1. monoclinic Sn₂MgBr₆ (C2/m, monoclinic): rev-vdW-DF2 calculated electronic band gap 2.36 eV